W2Si3C5 in Imm2, orthorhombic, [010] axis strained uniaxially by -3% by DFT (r2SCAN) => cell volume per atom 11 Å³ per atom